AlAs in F-43m, no. 216, twinned slab bounded by two (111) twin boundaries three interplanar spacings apart, both interfaces combined by LDA on r2SCAN geometries -> electron potential-energy step across the fault, towards the cation face 0.045 eV